Calculated properties

With r2SCAN meta-GGA, we obtain for monoclinic FeCoNiB₃ (Cm) a lattice parameter a of 7.261 Å, a b-axis length of 2.898 Å and a c-axis length of 8.920 Å. With r2SCAN meta-GGA, we obtain for tetragonal TaSn₂ (I4/mcm) a lattice parameter a of 6.940 Å and a c-axis length of 5.551 Å. With r2SCAN meta-GGA, we obtain for orthorhombic Mg₈PdAu₂ (Immm) a lattice parameter a of 4.476 Å, a b-axis length of 7.460 Å, a c-axis length of 12.56 Å, a mass per unit volume of 5.504 g/cm³, an avg. NN distance rNN of 2.825 Å and a minimum nearest-neighbour distance of 2.803 Å. Calculations on orthorhombic Pb₂Si₂GeC₃ (Amm2) with r2SCAN meta-GGA yield a lattice parameter a of 3.280 Å, a b-axis length of 7.763 Å, a c-axis length of 10.68 Å, a mass per unit volume of 7.074 g/cm³, an avg. NN distance rNN of 2.045 Å and a mean interatomic distance between germanium and its 4 nearest neighbouring atoms of 2.330 Å. With r2SCAN meta-GGA, we obtain for monoclinic AgIBr₂ (C2/m) a lattice parameter a of 7.527 Å, a b-axis length of 4.223 Å, a c-axis length of 8.021 Å, a mass per unit volume of 5.147 g/cm³, an avg. NN distance rNN of 2.770 Å and a mean interatomic distance between iodine and its 2 nearest neighbouring atoms of 2.740 Å. Calculations on the Ir_Lu defect in β-lutetium pyrosilicate (1 out of 6) with HSE06 hybrid DFT yield a lattice parameter a of 6.705 Å, a b-axis length of 8.749 Å, a c-axis length of 4.705 Å, a mean dopant-site bond length (CN = 6) of 2.084 Å and a relative change in volume per atom of -2.653 %. With r2SCAN meta-GGA, we obtain for Ta2Co3Si (P63/mmc) a lattice parameter a of 4.803 Å, a c-axis length of 7.501 Å, a mass per unit volume of 12.56 g/cm³, an avg. NN distance rNN of 2.462 Å and a minimum nearest-neighbour distance of 2.345 Å. With r2SCAN meta-GGA, we obtain for Pd substituting for Ru (next to 8 Ru and 4 Ti) in TiTaRu6 (P4/mmm) (1 in 24) a lattice parameter a of 3.843 Å, a c-axis length of 7.766 Å, a mean dopant-site bond length (CN = 12) of 2.739 Å and a relative change in volume per atom of 0.266 %. With r2SCAN meta-GGA, we obtain for Al substituting for Ta in rock-salt TaC (Fm-3m) (3.7% Al) a lattice parameter a of 4.455 Å, a mean dopant-site bond length (CN = 6) of 2.179 Å and a relative change in volume per atom of -0.456 %. Calculations on In substituting for Sn (site 1 of 3) in Ca2IrPd3Sn4 (P-4m2) (1 in 16) with r2SCAN meta-GGA yield a lattice parameter a of 4.383 Å, a c-axis length of 11.37 Å, a mean dopant-site bond length (CN = 4) of 2.748 Å and a relative change in volume per atom of -0.089 %. Calculations on hexagonal BaPd₆Sb₄ (P6̄m2) with r2SCAN meta-GGA yield a lattice parameter a of 7.695 Å and a c-axis length of 4.365 Å. Calculations on the Ru_Fe defect in tetragonal MnFeCo₂ (P4/mmm) (1 out of 8) with r2SCAN meta-GGA yield a lattice parameter a of 4.039 Å, a c-axis length of 2.852 Å, a mean dopant-site bond length (CN = 8) of 2.488 Å and a relative change in volume per atom of 1.309 %. With DFT (PBEsol), we obtain for tetragonal Pt₃Ni₅ (P4/mmm) a lattice parameter a of 2.654 Å, a c-axis length of 13.95 Å, a mass per unit volume of 14.86 g/cm³, an avg. NN distance rNN of 2.520 Å and a minimum nearest-neighbour distance of 2.435 Å. With r2SCAN+D3(BJ), we obtain for monoclinic HfSnS₃Te (Cm) a lattice parameter a of 25.43 Å, a b-axis length of 3.753 Å and a c-axis length of 6.455 Å. Calculations on rhombohedral Sn₂O₃ (tin sesquioxide) (R3̄) with r2SCAN+rVV10 yield a lattice parameter a of 5.314 Å, a c-axis length of 20.60 Å, a mass per unit volume of 5.644 g/cm³, an avg. NN distance rNN of 2.079 Å and an avg. interlayer spacing of 6.867 Å. Calculations on trigonal Pd₂TlSe₃ (P3̄m1) with r2SCAN meta-GGA yield a lattice parameter a of 7.412 Å. Calculations on orthorhombic Ti₂MoCo₃Si₃ (Amm2) with r2SCAN meta-GGA yield a lattice parameter a of 3.626 Å, a b-axis length of 10.24 Å, a c-axis length of 6.115 Å, a mass per unit volume of 6.620 g/cm³, an avg. NN distance rNN of 2.380 Å and a mean interatomic distance between cobalt and its 12 nearest neighbouring atoms of 2.603 Å. With r2SCAN meta-GGA, we obtain for Ge substituting for P in BaFe2P2O8 (R-3) (1 in 8) a lattice parameter a of 4.857 Å, a c-axis length of 23.73 Å, a mean dopant-site bond length (CN = 4) of 1.750 Å and a relative change in volume per atom of 1.227 %. With r2SCAN meta-GGA, we obtain for the In_Mg defect in tetragonal CsRbMg₂Bi₂ (P4mm) (1 out of 8) a lattice parameter a of 5.055 Å, a c-axis length of 8.952 Å, a mean dopant-site bond length (CN = 4) of 3.099 Å and a relative change in volume per atom of 1.514 %. With r2SCAN meta-GGA, we obtain for La substituting for V in B2 VRu (Pm-3m) (1 in 16) a lattice parameter a of 3.030 Å, a mean dopant-site bond length (CN = 8) of 2.833 Å and a relative change in volume per atom of 4.405 %. Calculations on the Zn_Al defect (next to 6 Al, 4 Co, 3 Ir and 1 Ni) in rhombohedral IrCo₂NiAl₄ (R3̄m) (1 out of 16) with DFT (PBEsol) yield a lattice parameter a of 4.084 Å, a c-axis length of 20.00 Å, a mean dopant-site bond length (CN = 14) of 2.685 Å and a relative change in volume per atom of -0.033 %. With r2SCAN meta-GGA, we obtain for tetragonal ZrPd₆Ga (P4/mmm) a lattice parameter a of 3.967 Å and a c-axis length of 7.801 Å. Calculations on tetragonal SrRu₂BGe₂ (P4/mmm) with r2SCAN meta-GGA yield a lattice parameter a of 4.179 Å and a c-axis length of 5.679 Å. Calculations on triclinic Ti₂Nb₄CN₅ (P1) with r2SCAN meta-GGA yield a lattice parameter a of 4.361 Å, a b-axis length of 5.363 Å and a c-axis length of 6.188 Å. With r2SCAN meta-GGA, we obtain for the Li_Nb defect in A15 Nb₃Ir (1 out of 24) a lattice parameter a of 5.135 Å, a mean dopant-site bond length (CN = 14) of 2.966 Å and a relative change in volume per atom of -0.902 %. Calculations on Hf3S4Te2 (P-3m1) with r2SCAN+D3(BJ) yield a lattice parameter a of 3.728 Å and a c-axis length of 18.69 Å. Calculations on the Sb_Si defect (site 2 of 2) in trigonal Pd₂Si (palladium silicide) (P31m) (1 out of 9) with r2SCAN meta-GGA yield a lattice parameter a of 6.574 Å, a c-axis length of 3.484 Å, a mean dopant-site bond length (CN = 9) of 2.726 Å and a relative change in volume per atom of 2.659 %. With r2SCAN meta-GGA, we obtain for hexagonal MoPd₅ (P6̄2m) a lattice parameter a of 4.807 Å, a c-axis length of 4.467 Å, a mass per unit volume of 11.67 g/cm³, an avg. NN distance rNN of 2.739 Å and a minimum nearest-neighbour distance of 2.728 Å. Calculations on the Cu_Ir defect in rutile iridium oxide (1 out of 16) with r2SCAN meta-GGA yield a lattice parameter a of 4.484 Å, a c-axis length of 3.154 Å, a mean dopant-site bond length (CN = 6) of 2.003 Å and a relative change in volume per atom of -0.364 %. With r2SCAN meta-GGA, we obtain for the Si_P defect in tetragonal Cu₃PSe₄ (copper selenophosphate) (I4̄2m) (1 out of 4) a lattice parameter a of 5.487 Å, a c-axis length of 10.88 Å, a mean dopant-site bond length (CN = 4) of 2.302 Å and a relative change in volume per atom of 0.089 %. Calculations on orthorhombic InAlB₂P₄ (Pmm2) with r2SCAN meta-GGA yield a lattice parameter a of 3.535 Å, a b-axis length of 7.080 Å and a c-axis length of 5.383 Å. Calculations on orthorhombic MgLa₂Zn₄In₃ (C222) with r2SCAN meta-GGA yield a lattice parameter a of 6.349 Å, a b-axis length of 6.358 Å and a c-axis length of 11.29 Å.